Simulation summary

Within DFT-r2SCAN, a Zn atom (bonded to 4 O; 3.42 Å from the defect) at interstitial H (charge -1; as a hydroxyl; nearest metals Ga at 2.5 Å, Ga at 2.6 Å, Zn at 2.6 Å, Ga at 2.8 Å and Zn at 2.9 Å) in amorphous InGaZnO₄ generated with a cooling rate of 270 K/ps (remark: such values missed their lab check; a learned potential made the glass; it may ionize in a larger cell; metals trap two of the electrons, and in HSE06 such forms are almost never as stable as charge +1; the sign means little, as η is near 1) is found to have a ⁶⁷Zn quadrupole coupling constant (C_Q) of 20.2 MHz and a quadrupolar asymmetry parameter η_Q of 0.94.